First-principles data

Within DFT (LDA), Sc₂Se₂Te (space group R-3m, #166) is found to have an electron effective mass m* of 0.57 m_0.
Within PBEsol+D3(BJ), BeCu₂Br₄ (space group I-42m, #121) is found to have an electron effective mass m* of 0.23 m_0.
Within BEEF-vdW, Cd₂Pb₂SeTe₃ (space group P3m1, #156) is found to have an electron effective mass m* of 0.24 m_0.
Within DFT (r2SCAN), PbBe₂ZnSe₄ (space group Pm, #6) is found to have an electron effective mass m* of 0.49 m_0.